First-principles data

The point defect Se_O in ferroelectric LiTaO3 (R3c, #161) was studied in r²SCAN with HSE06 band edges (remark: the host's gap is unsure), where its (4+/2+) level relative to the valence band maximum equals 2.29 eV, its (4+/2+) level's depth below the conduction band minimum equals 3.15 eV, its (2+/0) level relative to the valence band maximum equals 2.85 eV and its (2+/0) level's depth below the conduction band minimum equals 2.59 eV.
Pt on Mg's site in MgZnO2 (Pmc21) (an ordered alloy) was studied in DD-RSH-CAM (remark: spin-orbit coupling matters here, and is left out; less sure for a partly filled d or f shell; the host's gap may be too wide), where its (3+/2+) level relative to the valence band maximum equals 0.66 eV, its (3+/2+) level's depth below the conduction band minimum equals 5.08 eV, its (2+/+) level relative to the valence band maximum equals 2.17 eV, its (2+/+) level's depth below the conduction band minimum equals 3.57 eV, its (+/0) level relative to the valence band maximum equals 3.38 eV and its (+/0) level's depth below the conduction band minimum equals 2.36 eV.
Ti interstitial in a-Si4O5N2 (averaged over cells with only the lowest-energy site of each counted) was studied in r²SCAN+rVV10 on r²SCAN geometries (remark: not checked against measurements; a learned potential made the glass; charge or spin leaves the guest in some cells), where its (3+/2+) level relative to the valence band maximum equals 0.17 eV and its (2+/+) level relative to the valence band maximum equals 1.45 eV.
Within DD-RSH-CAM + a hydrogenic model with r²SCAN's band mass, the point defect Si_Ga in GaAl3P4 (P-43m, #215) (alloy with an ordered atomic arrangement) (remark: this method missed its lab check) is found to have a (+/0) level relative to the valence band maximum of 2.31 eV and a (+/0) level's depth below the conduction band minimum of 0.15 eV.
Within HSE, the point defect P_O in ZnO (remark: an unsure finite-size correction; the host's gap may be too narrow; not checked against measurements) is found to have a (5+/3+) level relative to the valence band maximum of 1.32 eV and a (5+/3+) level's depth below the conduction band minimum of 1.23 eV.
P on Zn's site in MgZn7Se8 (F-43m) (an ordered alloy, on the 24g site with 4 Se neighbours at a mean 2.46 Å) was studied in r²SCAN with HSE06 band edges (remark: a charge may not be stable; the host's gap may be too narrow), where its (2+/+) level relative to the valence band maximum equals 0.38 eV and its (2+/+) level's depth below the conduction band minimum equals 2.12 eV.
Within DD-r²SCAN, the point defect N_O in Si2N2O (Cmc2_1, #36) (spin magnetic moments of 2 and 1 μB in charge states +1 and 0, respectively, metastable in charge state 0) is found to have a (+/0) level relative to the valence band maximum of 1.14 eV and a (+/0) level's depth below the conduction band minimum of 6.90 eV.
Within r²SCAN+rVV10 with HSE06 band edges + a hydrogenic model with r²SCAN's band mass, the point defect Sn_Ga in GaAlSb2 (P-4m2, #115) (alloy with an ordered atomic arrangement) (remark: spin-orbit coupling matters here, and is left out; not converged with the cell's size; this method missed its lab check) is found to have a (+/0) level relative to the valence band maximum of 1.08 eV and a (+/0) level's depth below the conduction band minimum of 0.01 eV.